Simulation summary

Formula; Symmetry; System; Method; Result
Cu1 W4; I4/mmm; -; GGA-PBEsol; cell volume per atom 14.9 Å³ per atom
zirconium germanate (ZrGeO4); I4_1/a; +4.5% biaxial strain in the (001) plane; r²SCAN; static relative permittivity 19.8